Simulation summary

Compound, Symmetry, System, Theory, Remark, Result
gaseous ZnEt(iPr), -, name: ethyl(isopropyl)zinc, ωB97M-V//ωB97X-D3(BJ), not checked against measurements; more diffuse functions might bind the anion more; the ion is at best metastable, adiabatic EA -0.44 eV; E(neutral) − E(anion) at the anion's equilibrium geometry 0.10 eV
bare monoclinic HfO2(-111), -, "ordered monolayer of the carboxylic acid C19H38O2 (R-COOH → RCOO* + H*, R = octadecyl, H* on a surface anion), 2.29 molecules per nm², 1 per cell", rev-vdW-DF2, -, no. of gauche bonds in tails 0 per cell; average number of bonds anchoring the adsorbate to the surface 2 per molecule; average adsorbate–substrate bond length d(O–Hf) 2.21 angstrom
"atomic Cl adsorbed on dried amorphous SiO2, with strained, exposed Si and 1.4 free OH per nm²", -, areal density of adsorbates: 0.69 nm⁻², r2SCAN+rVV10, "one small patch, and a learned potential made the glass; the surface is metastable, as it has a lower form", E_def(surface) 2.68 eV; interaction energy between the distorted adsorbate and distorted surface -3.79 eV; non-local van der Waals contribution to the adsorption energy -0.11 eV; zero-point vibrational energy difference upon adsorption 0.04 eV; highest harmonic wavenumber of the adsorbate 565 cm-1
regular Hf-O bond near the a-HfO2/a-In3GaZn2O8 interface, -, "1.7 Å into the amorphous HfO2 from interface 2, total charge 0, reaction: Hf-O + H2 → Hf-H + H-O", r2SCAN+rVV10, one path at one site in one model; not checked against measurements, "forward activation energy 1.13 eV; reverse barrier 0.48 eV; reaction energy, ΔE 0.65 eV"
Si0.5Ge0.5(100) (2×1) reconstruction with one F on each atom of the dimers, -, "etch step (*Ge)2(*GeF)SiF + HF(g) → (*Ge)2SiF2 + *GeHF (HF breaking the Si-Ge dimer bond), bonded neighbors of one Si in the initial state: F (1.59 Å), Ge (2.38 Å), Ge (2.39 Å), Ge (2.46 Å), lateral cell area 1.22 nm²", transition-state theory on rev-vdW-DF2//r2SCAN+rVV10, r2SCAN+rVV10 missed its lab check on barriers; one random arrangement of the alloy, "base-10 logarithm of the forward rate per unoccupied site in s⁻¹, from the gas at 1 Torr, 25 °C -11.2; base-10 logarithm of the forward rate per unoccupied site in s⁻¹, from the gas at 1 Torr, 250 °C -5.1; base-10 logarithm of the forward rate per unoccupied site in s⁻¹, from the gas at 1 Torr, 600 °C -1.7; log10(k/s⁻¹) from the adsorbed state at 25 °C -6.3; log10(k/s⁻¹) from the adsorbed state at 250 °C 2.0; log10(k/s⁻¹) from the adsorbed state at 600 °C 6.4"
TiSi2, Fddd, "Sb on Si's site, with a the shortest axis and c the longest", DFT-PBEsol, not checked against measurements, "relative formation energy of Sb (most stable site = 0) under extreme Ti-rich conditions, at which a native defect forms at no energy cost 0.00 eV; relative formation energy of Sb (most stable site = 0) under extreme Si-rich conditions, at which a native defect forms at no energy cost 0.18 eV; defect formation energy relative to the lowest-energy Sb site, with chemical potentials halfway between their extremes 0.00 eV"
β-silicon nitride, P63/m, "point defect N_i, charge +2, spin 1/2, about Cs symmetry, nucleus: N with 1 N at 1.17 Å and 2 Si at 1.94 Å, part of the defect, 1.17 Å from the atom with the most spin", DFT-HSE06, -, local p-channel spin population (PAW-sphere projection) 0.063 electrons
"HfO2 + 6.25 at.% Y + 6.25 at.% Nb (cation basis), orthorhombic Pbca, antipolar", -, "fully relaxed, single Hf28Y2Nb2O64 SQS", r2SCAN+rVV10, not checked against measurements, E − E_Pca2_1 -18.0 meV per formula unit
amorphous In-Zn-O with In:Zn = 1:5, -, "Zn atom (bonded to 4 O; 3.73 Å from the defect) at an O vacancy holding one H (charge -1; as H on metal; the missing O was bonded to 4 Zn; nearest metals Zn at 1.8 Å, Zn at 1.9 Å, Zn at 2.1 Å, Zn at 2.7 Å and Zn at 3.1 Å)", LAK on r2SCAN geometries, "such values missed their lab check; a learned potential made the glass; it may ionize in a larger cell; metals trap two of the electrons, and in HSE06 such forms are almost never as stable as charge +1", ⁶⁷Zn C_Q 12.5 MHz
AlAs (aluminum arsenide), -, point defect Sn_As, DD-RSH-CAM, -, "nearest-neighbour Sn–Al distance, charge state +2 2.62 angstrom; displacement of Sn from the lattice site in charge state +2 0.19 angstrom; nearest-neighbour Sn–Al distance, charge state +1 2.58 angstrom; displacement of Sn from the lattice site in charge state +1 0.18 angstrom; nearest-neighbour Sn–Al distance, charge state 0 2.57 angstrom; displacement of Sn from the lattice site in charge state 0 0.08 angstrom"
hexagonal lanthanum(III) oxide, -, "point defect V_O, q = -1, S = 1/2, O site with 6 La neighbors at an average distance of 2.73 Å, approximately C_3v symmetry", PBEsol on HSE06 geometries, this charge is never the stable one; the defect's images may have set the spin's place, net unpaired spin on all lanthanum atoms combined 0.57 electrons; net unpaired spin on all oxygen atoms combined 0.43 electrons
electron-attachment-induced cleavage of vapor-phase AsO2(OH) into neutral AsO(OH) and the atomic oxygen anion, -, -, ωB97M-V//ωB97X-D3(BJ), not checked against measurements, thermochemical threshold at 0 K 1.24 eV
"t-ZrO2 (001) slab in vacuum (P42/nmc, 6 cation layers)", -, "Miller indices refer to a 3.6 × 3.6 × 5.2 Å cell, 1×2 supercell, clean surfaces", r2SCAN+rVV10, not checked against measurements, "effective coordination number (ECN) in cation layer 1 from the surface, top and bottom averaged 4.6; effective coordination number (ECN) in cation layer 2 from the surface, top and bottom averaged 5.8; effective coordination number (ECN) in cation layer 3 from the surface, top and bottom averaged 6.2"
amorphous InGaZnO4 of low density (5.53 g/cm³), -, "Zn atom (bonded to 4 O; 3.41 Å from the defect) at interstitial H (charge -1; as H on metal; nearest metals Zn at 1.6 Å, Zn at 1.7 Å, In at 3.2 Å, In at 3.4 Å and Zn at 3.4 Å)", LAK on r2SCAN geometries, such values missed their lab check; a learned potential made the glass; usually not the lowest form at this charge, ⁶⁷Zn C_Q -17.2 MHz
"adatom-roughened IrAl(110) (CsCl prototype, host atoms on random lattice sites, θ = 0.5 ML)", -, "sample-averaged (N = 2), 101 Å² surface area per cell", LAK + Boltzmann transport, the same calculation in r2SCAN missed its lab check on pure metals; a wider cell would probably scatter more, "diffuse scattering fraction 1 - p (0 for specular scattering) 0.438; Δρ·d per surface, thick-film limit, averaged over current directions 21.36 μΩ cm nm; (ρ − ρ_bulk)·d per surface of a thick film, current parallel to [001] 17.18 μΩ cm nm; (ρ − ρ_bulk)·d per surface of a thick film, current parallel to [1-10] 25.68 μΩ cm nm"
one N atom replacing one O atom in amorphous In-Ga-Zn oxide (In:Ga:Zn atomic ratio 2:1:3), -, "on a host O site, original nearest neighbours Zn (1.94 Å), Zn (1.97 Å), In (2.12 Å) and In (2.27 Å)", DFT-HSE06, "a learned potential made the glass; not checked against measurements, and a related check on crystals missed; one site in one model", (+/-) transition level above the valence band 1.44 eV
GeSi3, P-4m2, "Mg on Ge's site, an ordered alloy", DFT-HSE06, may be too deep; a charge may not be stable; this method missed its lab check, (-/2-) double acceptor level above the valence band 0.67 eV; (-/2-) double acceptor level below the conduction band 0.25 eV
amorphous In-Ga-Zn oxide (In:Ga:Zn = 1:3:2), -, "O atom (bonded to 3 Ga; 2.98 Å from the defect) at an O vacancy holding one H (charge +1; as H on metal; the missing O was bonded to 2 Ga and 1 Zn; nearest metals Ga at 1.9 Å, Zn at 1.9 Å, Ga at 2.4 Å, Ga at 3.7 Å and Zn at 3.9 Å)", DFT-r2SCAN, such values missed their lab check; a learned potential made the glass, ¹⁷O NMR quadrupolar coupling parameter C_Q 6.10 MHz; electric field gradient asymmetry parameter 0.12
clean NiAl(110), -, "surface Al atom (bonded to 6 Ni and 4 Al, and to Ga of the adsorbate; 0.1 Å above the adsorbate-free surface's top heavy atom) beside intact adsorbed GaEt3, adsorbed at an areal density of 1.08/nm²", RPBE ΔSCF on r2SCAN+rVV10 geometries, "its lab check passed, but had no case like this; its calibration, in a metal, may not carry over; at best metastable, as a reacted form is lower", "Al 2p3/2 binding energy (referenced to the Fermi level, calibrated to one measured line) 72.80 eV"
adsorbate-free Ir(111), -, "surface Ir atom (bonded to 9 Ir, and to Cl of the adsorbate; level with the adsorbate-free surface's top heavy atom; one of 4 alike) beside reacted BCl3 (split into BCl2 (on Ir) and Cl (on Ir)), adsorbed at an areal density of 0.98/nm²", r2SCAN ΔSCF on r2SCAN+rVV10 geometries, "its lab check passed, but had no case like this; other products may be lower", "Ir 4f7/2 binding energy (referenced to the Fermi level, calibrated to one measured line) 60.47 eV; binding energy offset of the iridium 4f7/2 photoemission peak from the substrate's own peak -0.34 eV; Ir 4f7/2 XPS shift due to initial-state effects, measured from the substrate's own peak -0.34 eV; final-state (screening) contribution to the Ir 4f7/2 binding energy shift from the substrate line 0.00 eV"
"fluorinated monoclinic ZrO2(-111), with 18.0 F per nm²", -, "reaction ZrCl* + F* + SiCl4(g) → ZrCl2* + SiFCl3(g) at a top Zr atom (originally bonded to already come out onto the surface, 6.4 Å from its site, and has 6 F), in a rebuilt form of the surface, 1.33 nm² cell", ωB97M-V//r2SCAN+rVV10, "not checked against measurements; the surface has many rebuilt forms, and lower ones may exist; the surface is metastable, as it has a lower form", reaction energy of the ligand's uptake -0.26 eV
"hydrogenated silicon-rich silicon nitride (SRN, a-SiN:H, H atomic fraction 13%) represented by Si52N56H16", -, "reaction Si-H + H2O → Si-OH + H2 of one molecule with one Si-H bond, at one 1.49 Å bond picked for a low transition state, with the attacked Si bonded to 1 H, 2 N and 1 Si, and the leaving H to 1 Si, before the molecule comes", r2SCAN+rVV10, the glass is a bond-switching model, Bader atomic charge Q of the attacked silicon centre 2.19 e; leaving H Bader charge -0.65 e
clean W(110) compared with amorphous SiO2 with an OH density of 4.1 nm⁻², -, "initial uptake of (cyclopentadienyl)tris(dimethylamido)hafnium after the inhibitor aniline (100 Pa; a full layer wherever it stays), precursor pressure at the surface 10 Pa", transition-state theory on optB88-vdW//r2SCAN+rVV10 (no better than guessing on published processes), "r2SCAN+rVV10 missed its lab check on sticking probabilities; first steps on ideal surfaces, not a film's selectivity; one patch of a glass that a learned potential made; the slab has a lower form; this approach missed its lab check on selectivity; uptake on W(110) is rough", log10 of the uptake rate ratio of W(110) to SiO2 at 150 °C -4.7; log10 of the uptake rate ratio of W(110) to SiO2 at 250 °C -5.9; log10 of the uptake rate ratio of W(110) to SiO2 at 350 °C -6.7
cubic yttrium(III) oxide, Ia-3, "point defect Ag_Y, Wyckoff 8a site with 6 O neighbours, mean distance 2.28 Å, chemical potentials set to the elemental phases", DFT-HSE06, a hybrid suits this metal reservoir poorly; not checked against measurements, formation energy at the VBM for charge state -2 15.10 eV